r2SCAN run on HfO2 (Pca21), C on O's site, on the O site with 4 Hf neighbours at a mean 2.18 Å, net spin 0 μB at charge +4 and 1 μB at charge +3, in a metastable form at charge +4 (remark: it has rearranged away from the named sites; such barriers missed their lab check, and real ones can be far lower) finished: Eb (Marcus), electron capture, q = +4 = 0.68 eV, classical hole capture barrier at charge +3 from the configuration coordinate diagram = 0.01 eV, Marcus barrier for valence-band hole capture by the +3 charge state = 0.01 eV